## Pd(SO4)2 (C2/m), at 300 K
r2SCAN+rVV10 results
median speed (heat carriers along the best direction): 2.8 km/s
median lifetime (heat carriers along the best direction): 4.4 ps

## rhombohedral Ag2MnTeO6 (R3), at T = 300 K
r2SCAN+U results
median speed (heat carriers along the best direction): 1.8 km/s

## KVO2(SO4) (P212121), at 300 K
r²SCAN results
median speed (heat carriers along the worst direction): 1.1 km/s